Task: estimate the a search for other structures (r²SCAN, from learned potentials' guesses) result for rhombohedral Ge7 Pr1 Rh3 (space group R$\bar{3}$c).
Answer: ΔE from this crystal to the lowest-energy alternative found by structure search 88 meV atom⁻¹